Compound & Space group & Case & Method & Remark & Result \\
\hline
BN & F-43m & - & r2SCAN + 3- and 4-phonon and isotope scattering & not checked against measurements & mean phonon scattering rate at 300 K (3 THz) 6.3 ns⁻¹; mean phonon scattering rate at 300 K (4 THz) 8.9 ns⁻¹; mean phonon scattering rate at 300 K (6 THz) 20 ns⁻¹; mean phonon scattering rate at 300 K (8 THz) 28 ns⁻¹; mean phonon scattering rate at 300 K (12 THz) 39 ns⁻¹; mean phonon scattering rate at 300 K (16 THz) 69 ns⁻¹ \\
monoclinic ZrO2 & P2_1/c & - & HSE06 (partly with r2SCAN force constants) + 3- and 4-phonon and isotope scattering & not checked against measurements; the host's anharmonic force constants fit less well than usual & mean phonon scattering rate at 300 K (1.5 THz) 48 ns⁻¹; mean phonon scattering rate at 300 K (2 THz) 80 ns⁻¹; mean phonon scattering rate at 300 K (3 THz) 150 ns⁻¹; mean phonon scattering rate at 300 K (4 THz) 260 ns⁻¹; mean phonon scattering rate at 300 K (6 THz) 470 ns⁻¹; mean phonon scattering rate at 300 K (8 THz) 670 ns⁻¹ \\
4H-SiC & - & 4H & HSE06 (partly with r2SCAN force constants) + 3- and 4-phonon and isotope scattering & not checked against measurements & mean phonon scattering rate at 300 K (2 THz) 1.7 ns⁻¹; mean phonon scattering rate at 300 K (3 THz) 6.0 ns⁻¹; mean phonon scattering rate at 300 K (4 THz) 5.8 ns⁻¹; mean phonon scattering rate at 300 K (6 THz) 20 ns⁻¹; mean phonon scattering rate at 300 K (8 THz) 30 ns⁻¹; mean phonon scattering rate at 300 K (12 THz) 91 ns⁻¹ \\